Compound  Space group  Functional  Remark  Mixing energy relative to MgCdZnO₃ and MgCdCaO₃ in the Cm structure [meV atom⁻¹]
Mg₂Cd₂CaZnO₆  Cm  PBEsol+D3(BJ)  doubtful: it includes the strain energy of another functional's geometry  24.13